* CBr3F3Ge (C2/m, #12): LDA effective mass of electrons 1.59 mₑ
* CsRbMnCl4Br2 (I-4m2, #119): PBEsol effective mass of electrons 0.77 mₑ
* C22H24S2 (P-1, #2), 1.5 GPa: rVV10 effective mass of electrons 4.57 mₑ
* CTe2 (Pbcn, #60): GLLB-SC (remark: doubtful) effective mass of electrons 0.82 mₑ
* barium indium tin oxide BaIn2SnO6 (R-3, #148), in the SrIn2SnO6 lattice: r2SCAN effective mass of electrons 0.35 mₑ
* Ir4As4Te3Se (R3, #146): HSE06 (remark: doubtful) effective mass of electrons 0.37 mₑ
* CuGa3As2Se2 (P-4m2, #115): TM (remark: doubtful: the gap is so narrow that the bands may be inverted) effective mass of electrons 0.04 mₑ
* yttrium gallium nitride YGaN2 (R-3m, #166): LAK effective mass of electrons 0.45 mₑ
* C4H12Sn (Pnma, #62): rVV10 effective mass of electrons 0.53 mₑ
* MgK2SiTeSe3 (Cm, #8): PBEsol effective mass of electrons 0.48 mₑ
* MgAl2SiO6 (R-3, #148): PBEsol effective mass of electrons 0.39 mₑ
* NaCaPbNbO6 (F-43m, #216): HSE06 effective mass of electrons 0.30 mₑ
* Mg3MnO4 (Cmmm): r2SCAN (remark: not the ground state) effective mass of electrons 0.35 mₑ
* Mg2CdSnO4 (Imm2): LMBJ effective mass of electrons 0.75 mₑ
* BeCd2SeTe2 (Imm2, #44), in the BeZn2SeTe2 lattice: PBEsol effective mass of electrons 0.39 mₑ
* MgCN2 (R-3m, #166), [0001] axis strained by -3%, remaining dimensions unchanged: vdW-DF-cx effective mass of electrons 0.96 mₑ